- amorphous In-Ga-O with In:Ga = 2:1, O atom (bonded to 3 In and 1 Ga; 2.67 Å from the defect) at interstitial H (charge -1; as H on metal; nearest metals In at 2.0 Å, In at 2.0 Å, Ga at 3.0 Å, Ga at 3.2 Å and In at 3.5 Å): LAK on r2SCAN geometries (remark: such values missed their lab check; a learned potential made the glass; usually not the lowest form at this charge; includes a lasting rearrangement of the glass) quadrupole coupling C_Q of ¹⁷O 3.96 MHz
- amorphous In-Ga-O with In:Ga = 1:5, O atom (bonded to 1 In and 2 Ga; 1.70 Å from the defect) at interstitial H (charge -1; as a hydroxyl; nearest metals Ga at 2.4 Å, In at 2.6 Å, Ga at 2.6 Å, Ga at 2.9 Å and In at 3.2 Å): HSE06 on r2SCAN geometries (remark: such values missed their lab check; a learned potential made the glass; metals trap two of the electrons, and in HSE06 such forms are almost never as stable as charge +1; includes a lasting rearrangement of the glass) quadrupole coupling C_Q of ¹⁷O 4.64 MHz